DFT results

Formula & Symmetry & System & Method & Volume [Å³ per atom] \\
\hline
tetragonal LaNb$_2$Ru$_3$ & P4/mmm, #123 & - & GGA-PBEsol & 17.5 \\
CaSn4 & I4/mmm & - & LAK & 32.5 \\
tetragonal TiIrRhIn & I$\bar{4}$m2, #119 & biaxially strained by -1% in the (001) plane & HSE & 15.3 \\
orthorhombic NbMoGe$_2$Si$_2$ & Amm2, #38 & - & r²SCAN & 14.8 \\
orthorhombic Cd$_3$ZnTe$_4$ & Amm2, #38 & - & PBE0-1/3 & 33.4 \\
monoclinic SrMg$_2$Zr$_3$N$_6$ & C2/m, #12 & - & r²SCAN & 12.7 \\
AuCuGa2Se4 & I-4 & - & SevenNet-l3i5 (machine-learned potential) & 24.1 \\
cubic MoVW$_2$ & F$\bar{4}$3m, #216 & - & HSE & 15.0 \\